Calculated properties

compound	space group	system	method	result
AsSeCl	-	neutral antisite As on the Se sublattice ($\mathrm{As_{Se}}$) in a sheet, 36-atom cell	HSE06	work function 6.03 eV
CaSc4Pd5	P4/mmm	-	PET-MAD-S 1.6 (machine-learned potential)	formation energy -0.89 eV per atom